First-principles data

Q: What does DD-r²SCAN give for substitutional antimony complexed with substitutional carbon (Sb$_{Si}$–C$_{Si}$) in silicon (spin state with total moment 0 μB for defect charge +1 and 1 μB for defect charge 0) (remark: the pair isn't bound at some charges; such values missed their lab check)?
A: The relaxation energy (charge +1, from the geometry of charge 0) is 0.50 eV, the Huang Rhys factor (charge +1, from the geometry of charge 0) is 14, the effective phonon energy (charge +1, along the +1/0 configuration coordinate) is 37 meV, the effective phonon energy (charge 0, along the +1/0 configuration coordinate) is 21 meV and the emission width at 0 K (hole capture at charge 0) is 0.27 eV.

Q: What does HISS give for interstitial hydrogen complexed with a gallium-for-aluminum substitution (H$_{i}$–Ga$_{Al}$) in corundum (alumina) (M$_{tot}$ = 0 μ_B at q = +1, M$_{tot}$ = 1 μ_B at q = 0, metastable state at q = 0) (remark: one charge is never the lowest (negative U); such values missed their lab check)?
A: The relaxation energy (charge +1, from the geometry of charge 0) is 2.09 eV, the Huang Rhys factor (charge +1, from the geometry of charge 0) is 35, the effective phonon energy (charge +1, along the +1/0 configuration coordinate) is 55 meV, the effective phonon energy (charge 0, along the +1/0 configuration coordinate) is 51 meV and the emission width at 0 K (hole capture at charge 0) is 0.78 eV.

Task: estimate the r2SCAN meta-GGA result for interstitial hydrogen complexed with a tantalum-for-hafnium substitution (H$_{i}$–Ta$_{Hf}$) in ordered Hf$_{0.5}$Zr$_{0.5}$O$_2$ (#7) (M$_{tot}$ = 1 μ_B at q = +1, M$_{tot}$ = 0 μ_B at q = 0, metastable state at q = +1) (remark: one charge is never the lowest (negative U); such values missed their lab check).
Answer: relaxation energy (charge +1, from the geometry of charge 0) 2.04 eV

Task: estimate the HSE06 hybrid DFT result for a gallium vacancy defect complexed with a calcium-for-gallium substitution (Vac$_{Ga}$–Ca$_{Ga}$) in gallium nitride (spin state with total moment 0 μB for defect charge 0 and 1 μB for defect charge -1) (remark: such values missed their lab check).
Answer: relaxation energy (charge 0, from the geometry of charge -1) 0.98 eV, Huang Rhys factor (charge 0, from the geometry of charge -1) 22, effective phonon energy (charge 0, along the 0/-1 configuration coordinate) 40 meV, relaxation energy (charge -1, from the geometry of charge 0) 1.00 eV, Huang Rhys factor (charge -1, from the geometry of charge 0) 24 and effective phonon energy (charge -1, along the 0/-1 configuration coordinate) 38 meV

Q: What does DD-r²SCAN give for an oxygen vacancy defect complexed with a scandium-for-hafnium substitution (Vac$_{O}$–Sc$_{Hf}$) in monoclinic hafnium oxide (#14) (4-fold Hf-coordinated O site, mean distance 2.20 Å, total magnetic moment 1 μB for q = 0 and 0 μB for q = -1, metastable configuration for q = 0) (remark: such values missed their lab check)?
A: The relaxation energy (charge 0, from the geometry of charge -1) is 1.01 eV, the Huang Rhys factor (charge 0, from the geometry of charge -1) is 30, the effective phonon energy (charge 0, along the 0/-1 configuration coordinate) is 28 meV, the relaxation energy (charge -1, from the geometry of charge 0) is 1.00 eV, the Huang Rhys factor (charge -1, from the geometry of charge 0) is 29 and the effective phonon energy (charge -1, along the 0/-1 configuration coordinate) is 28 meV.

Task: estimate the HISS result for a strontium-for-gallium substitution (Sr$_{Ga}$) in beta-gallium oxide (#12) (6-fold O-coordinated Ga site, mean distance 2.00 Å, total magnetic moment 2 μB for q = +1 and 1 μB for q = 0, metastable configuration for q = 0) (remark: the same atoms are lower as another defect; such values missed their lab check).
Answer: relaxation energy (charge +1, from the geometry of charge 0) 1.28 eV, Huang Rhys factor (charge +1, from the geometry of charge 0) 38, effective phonon energy (charge +1, along the +1/0 configuration coordinate) 29 meV, relaxation energy (charge 0, from the geometry of charge +1) 1.50 eV, Huang Rhys factor (charge 0, from the geometry of charge +1) 38 and effective phonon energy (charge 0, along the +1/0 configuration coordinate) 35 meV

Q: What does DD-r²SCAN give for a vacancy of C next to interstitial H in 4H-SiC (P63mc) (on the hexagonal site of C, net spin 1 μB at charge +2 and 0 μB at charge +1, in a metastable form at charge +1) (remark: one charge is never the lowest (negative U); such values missed their lab check)?
A: The relaxation energy (charge +2, from the geometry of charge +1) is 0.71 eV, the Huang Rhys factor (charge +2, from the geometry of charge +1) is 16, the effective phonon energy (charge +2, along the +2/+1 configuration coordinate) is 40 meV, the relaxation energy (charge +1, from the geometry of charge +2) is 0.64 eV, the Huang Rhys factor (charge +1, from the geometry of charge +2) is 14 and the effective phonon energy (charge +1, along the +2/+1 configuration coordinate) is 42 meV.

Q: What does HSE06 hybrid DFT give for a potassium-for-aluminum substitution (K$_{Al}$) in aluminum nitride (spin state with total moment 1 μB for defect charge -1 and 0 μB for defect charge -2) (remark: such values missed their lab check)?
A: The relaxation energy (charge -1, from the geometry of charge -2) is 0.75 eV, the Huang Rhys factor (charge -1, from the geometry of charge -2) is 16, the effective phonon energy (charge -1, along the -1/-2 configuration coordinate) is 39 meV, the relaxation energy (charge -2, from the geometry of charge -1) is 0.90 eV, the Huang Rhys factor (charge -2, from the geometry of charge -1) is 18 and the effective phonon energy (charge -2, along the -1/-2 configuration coordinate) is 42 meV.